Simulation summary

Q: What does r2SCAN meta-GGA give for Ca3Cd2Tl (Cmmm, no. 65)?
A: The formation energy is -0.43 eV atom⁻¹.